Compound; Symmetry; Method; net magnetic moment μ [Bohr magnetons per atom]
Mn2AlB4; Immm; r2SCAN; 0.0
Mg3Ga; P6_3/mmc, #194; r2SCAN; 0.0
WO3; Cm; r²SCAN+U; 0.0
TiCrRh2; Fm-3m, #225; r2SCAN; 1.0
BaCuZnH; P4/nmm; r2SCAN; 0.0
CsSnBr2Cl; Pmc21; r²SCAN+rVV10; 0.0
Li2ZnMo2N4; R3m, #160; PBEsol; 0.0
orthorhombic GeS; Pnma; HSE06; 0.0
Li3Pd4Pb; P4/mmm, #123; PBEsol; 0.0
Na7TaAs4; P-43m; r²SCAN+rVV10; 0.0
PbThSe; P4/nmm, #129; r2SCAN; 0.0
CsNa2; Imma; r2SCAN; 0.0
NbI3; P6_3/mcm, #193; r²SCAN+D4; 0.0
argutite (GeO2); -; r2SCAN; 0.0
CdSc2Se4; Fd-3m, #227; r²SCAN+rVV10; 0.0
SrIr2SiP; I4mm, #107; PBEsol; 0.0
SrPt2B; P6222; r2SCAN; 0.0
ThSnPo; P4/nmm, #129; r²SCAN+rVV10; 0.0
YH3; Pm-3n, #223; r2SCAN; 0.0
Ba3PdGa5; P-62m; PBEsol; 0.0
NaAu4Al4; I422, #97; r2SCAN; 0.0
NaAg4Sb2; R-3m; r2SCAN; 0.0
Li2PbCl6; R3, #146; r²SCAN+rVV10; 0.0
LiCeBr5; I-4, #82; r²SCAN+rVV10; 0.0
Sr2GaGeN; P2_1/m, #11; r²SCAN+rVV10; 0.0
LiGaGeSe4; I-4, #82; r²SCAN+rVV10; 0.0
BaCa6O7; Immm; HSE06; 0.0
Ag2InRhF8; P-1; r²SCAN+rVV10; 0.0
HfVNiRh5; P4/mmm, #123; PBEsol; 0.0
NaScIn2F6; Fm-3m, #225; r²SCAN+rVV10; 0.0
K2CdI2F2; I4/mmm, #139; LDA; 0.0
MgPdPt; Imm2, #44; r2SCAN; 0.0